gaseous Cu(nacnac)(SMe2), name: (dimethyl sulfide)(N,N'-dimethyl-2,4-pentanediiminato)copper by binary-encounter-Bethe (BEB) theory on G0W0 levels//ωB97X-D3(BJ) (remark: not checked against measurements) => total electron-impact ionization cross section at 50 eV 36.7 Å², total electron-impact ionization cross section at 70 eV 39.1 Å², total electron-impact ionization cross section at 100 eV 38.5 Å², total electron-impact ionization cross section at 200 eV 31.6 Å², total electron-impact ionization cross section at 500 eV 19.3 Å², total electron-impact ionization cross section at 1000 eV 11.9 Å²
BHF2 adsorbed on Rh(100) by optB88-vdW//rev-vdW-DF2 (remark: the same calculation in rev-vdW-DF2 missed its lab check on binding energies; some starts fell apart, so it may be short-lived) => harmonic free energy of adsorption at 10 Pa (200 °C) 0.87 eV, harmonic free energy of adsorption at 10 Pa (300 °C) 1.06 eV, harmonic free energy of adsorption at 10 Pa (400 °C) 1.25 eV
the aqueous cleavage of the Si-O bond of SiH(GeH3)2-OH (a cluster model of SiGe) by HF with H3O⁺, 3 further explicit waters, etchant at 1 mol/L, its parts already together, associative path by ωB97M-V/SMD//B3LYP-D4 (remark: this method missed its lab check) => electronic energy of the reactant complex relative to the separated reactants -40.9 kJ/mol, electronic energy of the first transition state relative to the separated reactants (Si-F forms and 3 H transfers) -10.6 kJ/mol, electronic energy of the intermediate relative to the separated reactants (adduct) -54.7 kJ/mol, electronic energy of the product complex relative to the separated reactants -64.8 kJ/mol
an O vacancy with added N near the interface of amorphous La2O3 on amorphous SiO2, 1.8 Å into the amorphous La2O3 from interface 1 by r2SCAN (remark: one site in one model; shallow levels aren't counted; the passivant doesn't stay bonded at the defect; the defect moves or rebonds away from this site; includes a wider rearrangement of the stack; a more oxidized form may be more stable; its depth differs with its charge) => stable charge with the Fermi level at the VBM of amorphous La2O3 5 e, stable charge with the Fermi level at the CBM of amorphous La2O3 -1 e
W on Ga's site with added H near the interface of amorphous Al2O3 on β-Ga2O3(-201), site 7.0 Å deep in the β-Ga2O3 layer from interface 1 by HSE06 (remark: one site in one model; not checked against measurements) => binding energy (positive if bound) relative to a free H atom (charge 0 before and after) 1.12 eV
H at an interstitial site in amorphous In-Si oxide (In:Si = 5:1 at. ratio), Δμ = 0 relative to ½H2, EF = CBM, sample 5 with 155 atoms by HSE06 (remark: a learned potential made the glass; not checked against measurements) => formation energy at the most stable site (charge +1) -1.17 eV, formation energy at the most stable site (charge -1, counting only the hydride at -1) 1.24 eV, formation energy at the most stable site (charge -1, as a hydroxyl beside two trapped electrons) -0.03 eV
MgCl2 surface with (10-14) orientation, reaction Mg* + 2 Cl* + 2 H2O(g) → Mg vacancy + Mg(OH)2(g) + 2 HCl(g) at a top Mg atom (originally bonded to 5 Cl), simulation cell with a 1.56 nm² cross-section parallel to the surface by HSE06-D3(BJ)//r²SCAN+rVV10 (remark: r2SCAN+rVV10 missed its lab check on which materials etch) => overall reaction energy per atom removed 5.33 eV
clean Si(001)-(2×1) surface, εxx = εyy = +1.5%, reaction Pb (adatom) + Si (top layer) → Pb (top layer) + Si (adatom) (an adatom's exchange into the top layer), cell cross-section 2.44 nm² parallel to the surface by r²SCAN+rVV10 (remark: a bare dimer is flat rather than buckled in some state; on this stretched face a flat dimer may be lower) => zero-point correction to the reaction energy -0.01 eV
fluorine loss from adsorbed SiH3F (SiH3F* → SiH3* + F*) on the Ni/Si-terminated NiSi(010) slab with bulk axes b < a < c by harmonic transition-state theory on optB88-vdW//rev-vdW-DF2 (remark: the same calculation in rev-vdW-DF2 missed its lab check on barriers; a pose with a barely broken bond is lower) => log10 of the backward rate constant in s⁻¹ (300 °C, per site at unit coverages) 2.6
the transition state in the aqueous cleavage of the Si-H bond of SiH2(GeH3)-H (a cluster model of SiGe) by acid hydrolysis with H3O⁺, 3 further explicit waters, etchant at 1 mol/L, direct path with no adduct; at this point: Si-O forms, Si-H breaks and 3 H transfers by B3LYP-D4/C-PCM => Si-H distance (bond to the leaving group) 1.707 Å, magnitude of the imaginary frequency 786 cm-1, Si-O distance (forming bond) 2.004 Å, angle between the forming bond and the bond to the leaving group 176 degrees
amorphous Si3N4 (NH2: 4.3 nm⁻², NH: 4.3 nm⁻²), C atom (in C11H20O2; bonded to O and 2 C, and to N of the surface) of reacted 2,2,6,6-tetramethyl-3,5-heptanedione (enol) (inserted into a surface Si-N bond), coverage 0.43 × 10¹⁴ cm⁻² by PBEsol ΔSCF on r²SCAN+rVV10 geometries (remark: its lab check passed, but had no case like this; one small patch, and a learned potential made the glass; the surface is metastable, as it has a lower form; other products may be lower) => core-level C 1s binding energy (from the vacuum level of the adsorbate-free surface, calibrated to one measured line) 291.20 eV
low-density a-InGaZnO4 (ρ = 5.53 g/cm³), O atom (bonded to 2 In, 1 Ga and 1 Zn; 3.79 Å from the defect) at interstitial H (charge +1; as a hydroxyl; nearest metals In at 2.5 Å, In at 2.6 Å, Ga at 2.9 Å, In at 3.2 Å and In at 3.5 Å) by LAK on r²SCAN geometries (remark: such values missed their lab check; a learned potential made the glass) => quadrupole coupling C_Q of ¹⁷O 1.80 MHz
6-coordinate surface site on α-AlF3(01-12), ligand transfer F* + AlCl(CH3)2 → Cl* + AlF(CH3)2, which hands Cl to a top Al atom (originally bonded to 6 F; already with 1 Cl in place of as many F), simulation cell with a 1.92 nm² cross-section parallel to the surface by RPBE//r²SCAN+rVV10 (remark: not checked against measurements; the ligand ends on another atom) => reaction energy (from the separated reactants to the separated products) 0.20 eV
polar-oriented GaN with Si3N4 overlayers, N atom (bonded to 3 Ga at 1.86 to 1.91 Å; 2.9 Å from the defect's centre; 1.0 Å into the GaN from the interface at the N face (000-1) of GaN) at an N vacancy (charge -1; 3.3 Å into the GaN from the interface at the N face (000-1) of GaN) in a stack by r²SCAN ΔSCF on HSE06 geometries (remark: atoms' shifts narrowly missed their lab check; one small model of the interface) => core-level N 1s binding-energy shift (relative to the mean line inside the GaN without the defect) -1.34 eV
Si3H8 adsorbed on Ru/Si-terminated CsCl-type RuSi(110) precovered with 6.2 CO per nm², 0.97 nm² of surface per periodic cell by r²SCAN+rVV10//rev-vdW-DF2 (remark: the same calculation in rev-vdW-DF2 missed its lab check on clean surfaces; it may split as it lands; an adsorbate has partly split) => change in adsorption energy from the clean surface (positive if weaker) 2.83 eV
alpha-Al2O3, Zr-Hf pair (ZrAl–HfAl), charge -1, spin 1/2, about C1 symmetry, nucleus: Hf with 6 O at 2.06 to 2.21 Å, part of the defect, 2.56 Å from the atom with the most spin by HSE06 (remark: hardly checked against measurements for such a metal; the orbital term is left out, and may be large; the isotropic part lacks core polarization) => principal ¹⁷⁷Hf hyperfine value (smallest in size) -5.37 MHz, principal ¹⁷⁷Hf hyperfine value (middle in size) 12.0 MHz, principal ¹⁷⁷Hf hyperfine value (largest in size) 22.1 MHz
wurtzite ZnO(10-10) hydroxylated to 3.0 terminal and 3.0 bridging OH plus 3.0 adsorbed H2O per nm², Si atom (in ClH2Si; bonded to 2 H and Cl, and to O of the surface) of the adsorbed product of the step O-H* + SiH2Cl2 → O-SiH2Cl* + HCl, coverage 0.75 × 10¹⁴ cm⁻² by HSE06 ΔSCF on r²SCAN+rVV10 geometries (remark: its lab check passed, but had no case like this; the product may have lower forms) => core-level Si 2p3/2 binding energy (from the vacuum level of the adsorbate-free surface, calibrated to one measured line) 106.63 eV
ferroelectric TaLiO3, substitutional Sn on the Ta site (SnTa) by HSE06 => distance from the Sn atom to its nearest neighbour, O (charge +1) 1.99 Å, displacement of the Sn atom from the lattice site (charge +1) 0.13 Å
bare Ir(111), C atom (in C8H20N2Si; bonded to 2 H, N and C; one of 4 alike) of reacted SiH2(NEt2)2 (split into C8H20N2Si (on Ir) and 2 × H (on Ir)), coverage 0.63 per nm² by RPBE ΔSCF on r²SCAN+rVV10 geometries (remark: its lab check passed, but had no case like this; other products may be lower; a charge-transfer final state, so the main line may lie higher) => core-level C 1s binding energy (from the Fermi level, calibrated to one measured line) 285.85 eV
amorphous In-Ga-Zn oxide (In:Ga:Zn = 1:1:2), Zn atom (bonded to 4 O; 3.52 Å from the defect) at an O vacancy holding one H (charge -1; as H on metal; the missing O was bonded to 1 In, 1 Ga and 2 Zn; nearest metals In at 2.0 Å, Zn at 2.0 Å, Zn at 2.1 Å, Ga at 2.2 Å and Zn at 3.4 Å) by LAK on r²SCAN geometries (remark: such values missed their lab check; a learned potential made the glass; metals trap two of the electrons, and in HSE06 such forms are almost never as stable as charge +1) => quadrupole coupling C_Q of ⁶⁷Zn 16.3 MHz
reaction Ru(C2H5)Cp(CO)2* → Ru(C2H5)(CO)2* + (Cp)* on Ru(0001) precovered with 3.1 C2H5 per nm², 1.59 nm² of surface per periodic cell by harmonic transition-state theory on optB88-vdW//rev-vdW-DF2 (remark: the same calculation in rev-vdW-DF2 missed its lab check on clean surfaces' barriers; the barrier may be too high, as the path starts above the reactants' lowest state; the path may rise further; any barrier to entering the layer is left out; only an estimate, as no saddle converged; may be too fast, as any rise to the separated fragments isn't counted) => log10 of the reaction probability per collision from the gas (300 °C, if the layer doesn't block it) 0.0
thermal atomic layer deposition of cobalt on Co(0001) from Co(Me-amd)2, O2 and NH3 dosed in that order, doses: 10 Pa for 2 s then 100 Pa for 10 s then 100 Pa for 10 s, with 5 s purges, Me-amd: N,N'-dimethylacetamidinate by a mean-field microkinetic model on rev-vdW-DF2 (worse than guessing on published processes) (remark: this model missed its lab check; may miss an oxide, with no Hubbard U; the model has no sink for the precursor's carbon, so any that stays limits growth; saturation is unsure, as dense layers rebuild the surface; rests on which adsorbates are assumed to crowd each other; the precursor may go on decomposing, so the real window may end far lower; the film may be impure) => lowest temperature of the ALD window (scanned from 50 to 400 °C) 300 °C
Zn3MgSe4 in #215, substitutional Ag on the Mg site (AgMg), chemically ordered alloy by DD-RSH-CAM => distance from the Ag atom to its nearest neighbour, Se (charge +1) 2.53 Å, displacement of the Ag atom from the lattice site (charge +1) 0.15 Å, distance from the Ag atom to its nearest neighbour, Se (charge 0) 2.57 Å, displacement of the Ag atom from the lattice site (charge 0) 0.02 Å
Ni2Si in #62, structure type Co2Si, b < a < c, shear plane (010), shear direction [001], all other σij = 0 by r2SCAN => volume change (at 1.4% shear strain) 0.0 %, volume change (at 3.5% shear strain) 0.1 %, volume change (at 7% shear strain) 0.2 %, volume change (at 10.5% shear strain) 0.6 %, volume change (at 14% shear strain) 0.8 %, volume change (at 17.5% shear strain) 1.0 %
interfacial Pt in the Rh(111)/SiO2(0001) coincidence interface (crystalline SiO2, α-quartz structure, O-terminated), interfacial solute density of one atom per 0.81 nm², 13:4 surface cells in coincidence at 13.9°, SiO2 side strained by -1.5% and -1.5% by r2SCAN (remark: not checked against measurements; an idealized interface, with no sites tried inside the SiO2) => segregation energy from a substitutional site in bulk Rh (negative if bound) (most stable site) -0.14 eV
amorphous In-Zn oxide (In:Zn = 5:1), O atom (bonded to 4 In; 2.71 Å from the defect) at an O vacancy holding two H (charge 0; as two H on metals; the missing O was bonded to 3 In; nearest metals In at 1.8 Å, In at 2.2 Å, In at 2.3 Å, In at 3.1 Å and In at 3.3 Å) by HSE06 on r²SCAN geometries (remark: such values missed their lab check; a learned potential made the glass; includes a lasting rearrangement of the glass) => quadrupole coupling C_Q of ¹⁷O 2.73 MHz
Ga located at the Σ5 (001) twist grain boundary of bcc Mo, A = 0.99 nm² per solute by PBEsol (remark: only its sign in r2SCAN was checked against measurements) => Rice-Wang change in the work of separation per solute atom (negative if embrittling) (solute at its most stable site on either fracture surface) -1.10 eV
reactant complex (RC) of the protolysis InF3(g) + CH3SH(g) → In(CH3S)F2(g) + HF(g), spin singlet by ωB97X-D3(BJ) => In-F distance (bond that the reaction breaks) 1.96 Å, In-F Mayer bond order (bond that the reaction breaks) 0.80, H-S distance (bond that the reaction breaks) 1.34 Å, H-S Mayer bond order (bond that the reaction breaks) 0.94, In-S distance (bond that the reaction forms) 2.58 Å, In-S Mayer bond order (bond that the reaction forms) 0.49
a-Ga2O3, O atom (bonded to 3 Ga; 2.56 Å from the defect) at an O vacancy holding one H (charge +1; as H on metal; the missing O was bonded to 3 Ga; nearest metals Ga at 1.9 Å, Ga at 2.0 Å, Ga at 2.4 Å, Ga at 2.8 Å and Ga at 3.6 Å) by r2SCAN (remark: such values missed their lab check; a learned potential made the glass) => quadrupole coupling C_Q of ¹⁷O 6.44 MHz, field-gradient asymmetry η 0.28
dissociation of surface-bound cyclo[CH2CH2CH2CH2CH2] into cyclo[CH2CH2CH2CH2CH]* and H* on NiAl(100) terminated by Al by harmonic transition-state theory on RPBE//rev-vdW-DF2 (remark: the reactant is unbound in this method, so this means little) => log10 of the forward rate constant in s⁻¹ (200 °C) 2.2, log10 of the forward rate constant in s⁻¹ (300 °C) 3.8, log10 of the forward rate constant in s⁻¹ (400 °C) 5.0
free-standing ZrO2 slab (parent phase: polar orthorhombic Pca21, orientation: (100), cation layers: 6), polar axis c, bare 1×2 supercell (51 Å²), 1 Y_Zr and 1 H_i in the outermost cation layer by r²SCAN+rVV10 (remark: not checked against measurements; the doped film is only metastable) => solution energy (taking up bixbyite Y2O3 and H2O and giving off monoclinic ZrO2) -1.362 eV per Y, change on doping in the vacuum-level step (face near the dopants minus far face) -1.12 eV
amorphous In-Zn-O with In:Zn = 1:2, O atom (neighbours Zn at 1.91 Å (which has 4 O), Zn at 1.98 Å (5 O), In at 2.07 Å (6 O), Zn at 2.12 Å (5 O)), defect-free quenched configuration #2, spectral broadening 1 eV, measured ZnO peak used as the energy calibration standard by r²SCAN with a full core hole (remark: such values missed their lab check; a learned potential made the glass) => onset of the O K-edge absorption (where the cross-section reaches 0.25 Mb) 532.12 eV, centroid of the O K-edge absorption (over 528 to 548 eV) 538.66 eV, peak energy of the O K-edge absorption (1st of 2 peaks) 533.8 eV, peak energy of the O K-edge absorption (2nd of 2 peaks) 537.3 eV